HSE06 run on HfGeO4 (space group I41/a), Au substituting for Ge, 1 in 4 finished: substitution energy = 8.0 eV
r²SCAN run on CoMgRuSi (110) (space group #216), 6.2 Å thick finished: density of states within about 0.2 eV of the Fermi level = 0.787 states/eV per atom